1. gaseous ZnFBr⁻, doublet, anion of: bromofluorozinc: ωB97X-D3(BJ) harmonic vibrational frequency of mode 1 of 3 (ascending order) 109 cm^-1, harmonic vibrational frequency of mode 2 of 3 (ascending order) 208 cm^-1, harmonic vibrational frequency of mode 3 of 3 (ascending order) 490 cm^-1
2. Si0.5Ge0.5(100)-(2×1), with one Cl on each dimer atom, etch step (*Si)SiCl3 → *SiCl + SiCl2(g) (SiCl2 leaving; once the site has reacted with 2 Cl2), surface unit cell of 1.22 nm²: r2SCAN+rVV10 (remark: this method missed its lab check on barriers; includes the strain of a crowded layer; one random arrangement of the alloy) E_act 0.86 eV, ETS − E_products(ads) 0.22 eV
3. Ag2Ba [#191], geometry optimized at the r²SCAN level: LAK ballistic-limit conductance per cross-sectional area, current crossing the (0001) plane 0.233 ×10¹⁵ S/m², ballistic-limit conductance per cross-sectional area, current crossing the (10-10) plane 0.341 ×10¹⁵ S/m², ballistic-limit conductance per cross-sectional area, current crossing the (11-20) plane 0.343 ×10¹⁵ S/m², ballistic-limit conductance per cross-sectional area, current crossing the (10-11) plane 0.323 ×10¹⁵ S/m²
4. substitutional Cl at the O site in low-density amorphous InGaZnO4 (ρ = 4.75 g/cm³), at EF = E_CBM, against ½Cl2 and ½O2: DFT (r2SCAN) (remark: a learned potential made the glass; not checked against measurements; some of its traps are shallow in r2SCAN, and may ionise in a larger cell) standard deviation of the formation energy over sites, charge state -1 0.45 eV
5. free-standing Hf0.5Zr0.5O2 slab (parent phase: polar orthorhombic Pca21, orientation: (110), cation layers: 8), +3% in-plane biaxial strain, no adsorbates, polar axis along [001], Hf and Zr on alternating planes: HSE06 on r2SCAN+rVV10 geometries (remark: not checked against measurements; the k-mesh can miss a band edge) electron affinity from the bulk CBM, averaged over both surfaces 1.21 eV
6. Ta(HI)NI3* decomposition to TaNI3* and HI* over the N-terminated (10-11) facet of epsilon-TaN: RPBE//rev-vdW-DF2 (remark: this method puts whole depositions too far uphill) reaction energy E_rxn, non-interacting separate adsorbates -1.52 eV
7. bare (0001) face of ruthenium, reaction Ru(PhEt)(Et-chd) → Ru(PhEt)* + Et-chd* (Ru(PhEt)(Et-chd) = (1-ethyl-1,4-cyclohexadiene)(ethylbenzene)ruthenium) at a full inhibitor layer of aniline (bound by aniline → C6H6N* + ½ H2; 1.9 per nm²), 10 Pa gas pressure, 1.57 nm² cell: transition-state theory on optB88-vdW//r2SCAN+rVV10 (remark: not checked against measurements; an unconfirmed saddle; the inhibitors move aside, over an unknown barrier; with estimated vibrations) log10 of the rate constant from the adsorbed state in s⁻¹ at 250 °C -5.6
8. amorphous InGaZnO_x (In/Ga/Zn molar ratio 3/1/1), In atom (bonded to 5 O; to 6 O without the defect; 2.94 Å from the defect) at interstitial H (charge -1; as H on metal; nearest metals In at 1.8 Å, Zn at 1.9 Å, Ga at 2.7 Å, In at 2.9 Å and In at 3.3 Å): HSE06 on r2SCAN geometries (remark: such values missed their lab check, which had only other elements; a learned potential made the glass; usually not the lowest form at this charge) C_Q(¹¹⁵In) 205 MHz
9. rs-MgO (16-f.u. supercell, 1 Mg replaced with Be), (001) film at +1% biaxial strain, space group Cm, pseudocubic axes a ≤ b, single domain at 0 K and fixed strain: DFT-PBEsol (remark: not checked against measurements; r2SCAN+rVV10 misses the rise in permittivity seen in real (Be,Mg)O films) large-signal εr (E ⊥ film plane, ±1 MV/cm) 9.71, electric-field-induced polarisation at 1 MV/cm along the stiffer of the two film-normal directions 0.77 μC/cm2, energy stored per unit volume at a through-thickness field of 1 MV/cm of the stiffer polarity 0.38 J/cm³
10. gas-phase dissociative electron attachment e⁻ + Ir(iPr-amd)(CO) → Ir(iPr-amd)⁻ (rearranged) + CO, iPr-amd: N,N'-diisopropylacetamidinato: PBE0-D3(BJ)//ωB97X-D3(BJ) (remark: not checked against measurements; includes a large, rough spin-orbit shift; a ground state's spin is unsure) thermochemical threshold at 0 K 2.67 eV
11. monoclinic P21/c Hf0.5Zr0.5O2 with 6.25% cation-site Ca doping and 3.12% of O sites vacant for charge compensation, in-plane lattice fixed to the polar phase's (111) plane at +2% biaxial strain, most stable orientation of this phase, one Hf15Zr15Ca2O62 special quasirandom structure: r2SCAN+rVV10 average volume per cation 33.89 Å³, mean in-plane stress (tensile positive) -2.1 GPa
12. copper dialuminide [#140], C at a vacancy trap on the Cu sublattice, C coordinated by 5 Al: DFT (r2SCAN) C vibrational energy ħω (lowest of three modes, frozen host lattice) 51 meV, second-lowest of the three local vibrational mode energies of C (host atoms fixed) 63 meV, vibrational quantum hν of C in a rigid host (stiffest of three modes) 89 meV
13. Sn-alloyed SrTiO3 perovskite with 3 Sn on the Ti sublattice per 8 formula units, one special quasirandom structure, stress-free, space group P1: r2SCAN+rVV10 (remark: not checked against measurements) ⟨Sr–X⟩ bond length 2.724 Å, minimum bond length around Sr 2.506 Å, Sr effective coordination number 10.4, largest Sr displacement magnitude u_max from ideal positions 0.12 Å, ⟨Sn–X⟩ bond length 2.037 Å, minimum bond length around Sn 2.014 Å
14. amorphous Si3N4 with 4.3 NH2 and 4.3 NH per nm², reaction N-H* + Ru(PhEt)(Et-chd) → N-Ru(Et-chd)(PhEt·H)* (Ru(PhEt)(Et-chd) = (1-ethyl-1,4-cyclohexadiene)(ethylbenzene)ruthenium) at a full inhibitor layer of acetylacetone (enol) (bound by Hacac + NH2* → C5H7O2* + NH3; 3.4 per nm²), less one molecule per cell,, 1.16 nm² cell, gas at 10 Pa: transition-state theory on rev-vdW-DF2//r2SCAN+rVV10 (remark: not checked against measurements; a higher saddle may lie on the way; its edge-sharing tetrahedra may be unusually reactive; one patch of a glass that a learned potential made; the slab has a lower form; with estimated vibrations) log10 of the rate constant from the adsorbed state in s⁻¹ at 250 °C -13.5
15. amorphous HfO2 with 6.7×10¹⁴ OH/cm², reaction [CH3O3S]* + Hf(NMe2)4 → NMe2* + [CH3O3S]Hf(NMe2)3* (Hf(NMe2)4 = tetrakis(dimethylamido)hafnium) at a full inhibitor layer of methanesulfonic acid (bound by MeSO3H + OH* → CH3SO3* + H2O; 4.2 per nm²), 10 Pa gas pressure, 1.19 nm² cell: transition-state theory on ωB97M-V//r2SCAN+rVV10 (remark: not checked against measurements; from a constrained structure, not a true saddle; one patch of a glass that a learned potential made; the constraint may raise the top; with estimated vibrations) log10 of the rate constant from the adsorbed state in s⁻¹ at 250 °C -5.3
16. wurtzite-type ZnO with magnesium on 25% of the cation sites, filling adjoining basal planes sequentially, fully relaxed Zn36Mg12O48 supercell: r2SCAN+rVV10 average volume per cation 23.43 Å³, c-to-a ratio 1.592, average internal structural parameter u 0.3830
17. gas-phase dissociative electron attachment e⁻ + InMe2(NHMe) → InMe2 + NHMe⁻: B2GP-PLYP-D3(BJ)//ωB97X-D3(BJ) (remark: not checked against measurements) thermochemical threshold at 0 K 2.58 eV
18. amorphous InGaZnO_x (In/Ga/Zn molar ratio 1/2/1), Ga atom (neighbours O at 1.88, 1.91 and 1.96 Å; nearest metal Zn at 2.94 Å; 1.93 Å from the defect) with the most spin in its sphere at an O vacancy (charge +1; the missing O was bonded to 1 In, 1 Ga and 1 Zn; nearest metals Ga at 1.9 Å, Zn at 2.0 Å, In at 2.9 Å, Ga at 3.1 Å and Ga at 3.2 Å): LAK on r2SCAN geometries (remark: a learned potential made the glass; this form is never the stable one in HSE06) atomic s spin population ρs in the PAW sphere 0.120 electrons, l = 1 projected spin population in the atom's PAW augmentation sphere 0.101 electrons, d-orbital spin population in the atom's PAW sphere 0.006 electrons
19. 4H-silicon carbide [#186], C antisite on the Si site next to an O-on-C substitution, 4H polytype, charge +2, on the Si site with 4 C at 1.88 to 1.89 Å and the C site with 4 Si at 1.88 to 1.90 Å, atom: O with 3 Si at 1.84 Å, part of the defect: PBEsol ΔSCF on r2SCAN geometries (remark: such values missed their lab check) ΔEB(O 1s) relative to O_C (q = +2) -0.39 eV
20. wurtzite ZnO doped with 8.33% Ca on the cation sites, zero stress, single Zn44Ca4O48 SQS, monodomain state: r2SCAN+rVV10 (remark: not checked against measurements) C11 198 GPa, C12 129 GPa, C13 115 GPa, C33 185 GPa, C44 35 GPa
21. Ta-substituted SnO2 (P42/mnm, Sn-site dopant fraction x = 6.25%, N_Ta = 1.7×10²¹ cm⁻³), periodic neutral impurities, r2SCAN lattice of the undoped host, spin-orbit coupling neglected: DFT (r2SCAN) (remark: not checked against measurements; the Fermi level is uncertain) Fermi level position above the CBM 1.426 eV
22. oxygen-deficient m-ZrO2, S.G. P21/c, 3.12% of the oxygen sublattice vacant without charge compensation, in its most stable orientation for a coherent match to the (001) plane of the polar polymorph under 0% biaxial strain, Zr32O62 supercell: DFT (r2SCAN) (remark: not checked against measurements) orientationally averaged static dielectric constant, clamped cell 20.6, strain-clamped static relative permittivity normal to the film, longest cell axis out of plane and unique twofold axis in plane 16.9, mean high-frequency relative permittivity 5.49, lowest eigenvalue of the clamped static dielectric tensor 16.6, intermediate principal value of the clamped static dielectric tensor 22.2, largest principal static dielectric constant at fixed strain 22.9
23. bare (111) face of copper, reaction Hf(MeCp)2Me(OMe) → Hf(MeCp)2(OMe)* + Me* (Hf(MeCp)2Me(OMe) = methoxo(methyl)bis(methylcyclopentadienyl)hafnium) at a full inhibitor layer of acetic acid (bound by AcOH → C2H3O2* + ½ H2; 6.7 per nm²), 10 Pa gas pressure, 1.48 nm² cell: transition-state theory on optB88-vdW//r2SCAN+rVV10 (remark: not checked against measurements; a higher saddle may lie on the way; a lower path may exist; a product has no bond to the surface, and might desorb; an unconfirmed saddle; its electronic state is in doubt; the inhibitors move aside, over an unknown barrier; the product can fall back, so it assumes a further step that takes 1 s; with estimated vibrations) log10 of the net turnover frequency in s⁻¹ at 150 °C, neglecting competing reactions -26.3, log10 of the net turnover frequency in s⁻¹ at 250 °C, neglecting competing reactions -23.7, log10 of the net turnover frequency in s⁻¹ at 350 °C, neglecting competing reactions -22.3
24. clean Si(001)-2x1 with its in-plane lattice constant changed by −3.0%, reaction Ga (second layer) + Si (top layer) → Ga (top layer) + Si (second layer) (direct exchange between the top two layers; the two bonded atoms swap places directly, with no adatom or vacancy to help), surface cell area 2.22 nm²: transition-state theory on HSE06-D3(BJ)//r2SCAN+rVV10 (remark: not checked against measurements; its electronic state is in doubt) log₁₀ of the first-order rate constant for crossing the barrier from an intermediate, in s⁻¹, at 400 °C 5.7, log₁₀ of the first-order rate constant for crossing the barrier from an intermediate, in s⁻¹, at 600 °C 7.5, log₁₀ of the first-order rate constant for crossing the barrier from an intermediate, in s⁻¹, at 800 °C 8.6, log₁₀ of the first-order rate constant for crossing the barrier from an intermediate, in s⁻¹, at 1000 °C 9.3